{"compound": "aminated monoclinic HfO2(001), with 3.8 bridging NH2 and 3.8 bridging OH per nm², then modified (added HF: 5.7 per nm²)", "system": "recoil ejection of F from the surface, outward normal impulse on the fluorine atom, bound to 1 surface hafnium atom and recessed 2.32 Å from the highest atom, recoil energy 8.616 eV, one trajectory in a 1.06 nm² cell at 0 K", "method": "r2SCAN molecular dynamics", "remark": "the fragment may still share charge with the slab where its flight was stopped", "sphere-integrated magnetic moment on the F after 5.87 fs [μB]": 0.00, "sphere-integrated magnetic moment on the F after 12.2 fs [μB]": 0.00, "sphere-integrated magnetic moment on the F after 17.88 fs [μB]": 0.00, "sphere-integrated magnetic moment on the F after 25.07 fs [μB]": 0.00, "sphere-integrated magnetic moment on the F after 31.29 fs [μB]": 0.00, "sphere-integrated magnetic moment on the F after 39.08 fs [μB]": 0.00}